Computed values

r2SCAN gives Y2Sr2Si2O (#139) an average net Bader charge per Sr atom of 1.37 e, an average net Bader charge per Y atom of 1.70 e, an average net Bader charge per Si atom of -2.31 e and an average net Bader charge per O atom of -1.52 e.

r2SCAN+rVV10 gives Ag3Sb4Te8 (#12) a ΔEf of -0.07 eV per atom.

r2SCAN gives Ga2CuPd4Cr (#123) a ΔEf of -0.45 eV per atom.

r2SCAN predicts that Zn6ScY (#123) has a real permittivity ε′ at 633 nm of 7.2 and an Im(ε) at 633 nm of 21.

r2SCAN predicts that Pr2H4S (#166) has a DOS effective mass md* of the conduction band of 1.9 m₀, a conduction band effective density of states Nc at 300 K of 6.6e+19 per cm³, a gap to the next-higher conduction band of 0.00 eV, an effective mass of holes of 0.19 m₀, a m*_DOS,h of 0.29 m₀ and an effective DOS Nv (T = 300 K) of 3.9e+18 per cm³.

r2SCAN shifted to the HSE06 gap gives CaPbC2O6 (#148) a refractive index perpendicular to the c axis at 589 nm of 1.87 and a refractive index n in the crystallographic c direction at λ = 589 nm of 1.68.

r2SCAN gives OsSc3O (#63) an electronic density of states N(EF) with SO coupling of 0.69 per eV per atom and a cohesive energy Ec including the spin-orbit interaction of 6.05 eV per atom.

r2SCAN predicts that Al3Au4MgBa2 (#115) has a PDOS(EF) of barium 5d orbitals per eV per atom of Ba of 1.00, a PDOS(EF) of gold 5d orbitals per eV per atom of Au of 0.11 and a PDOS(EF) of aluminum 3p orbitals per eV per atom of Al of 1.07.